Calculated properties

When rhombohedral Pd₃Te₈ [R3̄, no. 148] is calculated with r2SCAN, the median-to-maximum ratio of the plasma frequencies along the three principal axes is 0.67, the α_sol (flat surface) is 33 %, the daylight transmittance at a film thickness of 10 nm is 24 %, the LSPR quality factor −ε′/ε″ (λ = 633 nm) is 0.30, the R(633 nm) is 59 % and the 633 nm reflectivity contrast between light polarizations is 15 points. Measurements on InSbO4 (tetragonal, P42/mnm) find a density of 6.89 g/cm³ (calculated from lattice parameters). We ran r2SCAN on monoclinic InSbO₄ [P2/c, no. 13] (NSP calculation) and found that its crystallographic density D_x is 6.89 g/cm3 and its atomisation energy per atom is 4.43 eV/atom. We ran r2SCAN+rVV10 on monoclinic As₂Te₂S [P2₁/c, no. 14] and found that its bulk modulus is 21 GPa. When AgCd2InSe4 [I-42m] is calculated with HSE06, the Δn at 248 nm (HSE06 bands) is 0.166 and the refractive index n at 248 nm from the HSE06 band structure is 2.68. When orthorhombic VMgO₃ [Cmcm, no. 63] is calculated with HSE06, on the structure from r2SCAN+U, of the electrons alone, at long wavelengths, the birefringence is 0.147 and the index of refraction (n) is 1.729. We ran r2SCAN on hexagonal In₃Pd₂La₃ [P6̄2m, no. 189] and found that its magnetic moment per atom is 0.0 μ_B/atom. When orthorhombic MgSrBaAs₂ [Cmc2₁, no. 36] is calculated with r2SCAN+rVV10, the magnetic moment per atom is 0.0 μ_B/atom. We ran r2SCAN on VMnCo4Si2 [R-3m] and found that its calculated band gap is 0.0 eV. When GeAsTe2 [P4/mmm] is calculated with r2SCAN+rVV10, the magnetic moment per atom is 0.0 μ_B/atom. When stannite SnBeCu₂S₄ is calculated with Boltzmann equation in r2SCAN, the fractional contribution of intermode tunnelling to κ_ph at T = 300 K from the phonon Boltzmann equation in r2SCAN is 2.00 %, the anisotropy factor κ_lat(max)/κ_lat(min) at T = 300 K from the BTE with the r2SCAN meta-GGA is 1.05, the r2SCAN BTE phonon thermal conductivity κ_ph in the direction of poorest heat conduction at 300 K is 6.88 W/(m K), the mean fractional phonon linewidth at T = 300 K from r²SCAN Boltzmann transport calculations is 2.30 % and the average lattice thermal conductivity at 300 K (r2SCAN) is 7.1 W/(m K). When the (321) face of cubic Sr₄LiB₃N₆ [Im3̄m, no. 229] is calculated with r2SCAN+rVV10 (remark: may be polar), the E_surf is 1.3 J/m2. When Zn2As2O7 [C2/c] is calculated with r2SCAN, the crystallographic density D_x is 4.79 g/cm3, the formation energy ΔE_cp relative to the most competing phases is 1 meV per atom and the atomisation energy per atom is 4.08 eV/atom. When Al2CS [R-3m] is calculated with r2SCAN, the attenuation length at a wavelength of 30.4 nm from time-dependent DFT is 135.1 nm, the attenuation length at a wavelength of 58.4 nm from time-dependent DFT is 24.4 nm, the reflectance at a wavelength of 30.4 nm from time-dependent density functional theory is 0.30 % and the reflectance at a wavelength of 58.4 nm from time-dependent density functional theory is 10.1 %. We ran r2SCAN on Ba2YGaTe5 [Cmc21] and found that its elastic shear modulus is 15 GPa and its Young's modulus is 40 GPa. When the (150) face of orthorhombic Bi₂Ca [Cmcm, no. 63] is calculated with r2SCAN+rVV10, the E_surf is 0.6 J/m2. When the (102) face of tetragonal ordered Mg₀.₅Hg₀.₅SiP₂ [I4̄, no. 82] is calculated with r2SCAN, the E_surf is 0.8 J/m2.